intermetallic Hf₂ZrAu₄Sn₄ (I4̄2m) / r2SCAN / Vzz at the Hf nucleus -0.88 ×10²¹ V/m² / abs(CQ) for Hf 71.9 MHz / highest pure quadrupole resonance frequency of hafnium 15.4 MHz
mercury manganese gallium selenide (HgMnGa₄Se₈) (C2) / r²SCAN+rVV10 / Vzz at the Hg nucleus 2.57 ×10²¹ V/m² / quadrupole asymmetry parameter for mercury 0.26 / abs(CQ) for Hg 24.1 MHz / highest pure quadrupole resonance frequency of mercury 12.2 MHz
lutetium osmium boride (LuOs₃B₂) (P6/mmm) / r2SCAN / Vzz at the Os nucleus -16.8 ×10²¹ V/m² / quadrupole asymmetry parameter for osmium 0.80
VNi3Pt (Cm) / r2SCAN / Vzz at the Pt nucleus -8.23 ×10²¹ V/m² / quadrupole asymmetry parameter for platinum 0.26
FeB-type NdPt / r2SCAN / Vzz at the Pt nucleus -16.8 ×10²¹ V/m² / quadrupole asymmetry parameter for platinum 0.88
intermetallic Ba₅Pt₂Au (Cmcm) / r2SCAN / Vzz at the Pt nucleus 4.58 ×10²¹ V/m² / quadrupole asymmetry parameter for platinum 0.01 / Vzz at the Au nucleus -0.94 ×10²¹ V/m² / quadrupole asymmetry parameter for gold 0.97 / abs(CQ) for Au 12.4 MHz / highest pure quadrupole resonance frequency of gold 7.09 MHz
intermetallic ZrCuAuAl (P6₃mc) / r2SCAN / Vzz at the Au nucleus -0.72 ×10²¹ V/m² / quadrupole asymmetry parameter for gold 0.00 / abs(CQ) for Au 9.53 MHz / highest pure quadrupole resonance frequency of gold 4.77 MHz
AuHf₄N₂S (P6̄m2) / r2SCAN / Vzz at the Au nucleus -52.4 ×10²¹ V/m² / quadrupole asymmetry parameter for gold 0.00 / abs(CQ) for Au 693 MHz / highest pure quadrupole resonance frequency of gold 347 MHz
HgBePO₄ (Pna2₁) / r2SCAN / Vzz at the Hg nucleus 20.1 ×10²¹ V/m² / quadrupole asymmetry parameter for mercury 0.57 / abs(CQ) for Hg 188 MHz / highest pure quadrupole resonance frequency of mercury 99.1 MHz
intermetallic Y₂AuZn₄Al₃ (P4̄m2) / r2SCAN / Vzz at the Au nucleus -7.24 ×10²¹ V/m² / quadrupole asymmetry parameter for gold 0.00 / abs(CQ) for Au 95.7 MHz / highest pure quadrupole resonance frequency of gold 47.9 MHz
AuSnGeTe3 (P21/m) / r²SCAN+rVV10 / Vzz at the Au nucleus -24.6 ×10²¹ V/m² / quadrupole asymmetry parameter for gold 0.88 / abs(CQ) for Au 326 MHz / highest pure quadrupole resonance frequency of gold 183 MHz
La2Ir2Ga (C2/c) / r2SCAN / Vzz at the Ir nucleus 37.8 ×10²¹ V/m² / quadrupole asymmetry parameter for iridium 0.72
HgP2 (P-3m1) / r²SCAN+rVV10 / Vzz at the Hg nucleus 8.80 ×10²¹ V/m² / quadrupole asymmetry parameter for mercury 0.00 / abs(CQ) for Hg 82.3 MHz / highest pure quadrupole resonance frequency of mercury 41.2 MHz
intermetallic HfCr₃Pt₁₂ (P4/mmm) / r2SCAN / Vzz at the Hf nucleus -2.25 ×10²¹ V/m² / abs(CQ) for Hf 183 MHz / highest pure quadrupole resonance frequency of hafnium 39.2 MHz
intermetallic NiPtZn₂ (I4/mmm) / r2SCAN / Vzz at the Pt nucleus 14.3 ×10²¹ V/m² / quadrupole asymmetry parameter for platinum 0.00
intermetallic Ba₆IrPd₂Au (R3) / r2SCAN / Vzz at the Ir nucleus -3.95 ×10²¹ V/m² / quadrupole asymmetry parameter for iridium 0.00 / abs(CQ) for Ir 77.9 MHz / highest pure quadrupole resonance frequency of iridium 39.0 MHz / Vzz at the Au nucleus -8.03 ×10²¹ V/m² / quadrupole asymmetry parameter for gold 0.00